Computed values

CsAuF2 (space group R-3m), on the lattice of CsAgF2 by PBE+D3(BJ) (remark: doubtful) → hole mass (harmonic mean over directions) 2.273 m_e
rhombohedral lanthanum gallate, +1.5% biaxial strain in the (0001) plane by PBEsol (remark: doubtful) → hole mass (harmonic mean over directions) 1.276 m_e
InGaS3 (space group C2/m), -0.5% biaxial strain in the (001) plane by rev-vdW-DF2 (remark: doubtful) → hole mass (harmonic mean over directions) 1.123 m_e
GaAl2Sb3 (space group P3m1) by PBE → hole mass (harmonic mean over directions) 0.084 m_e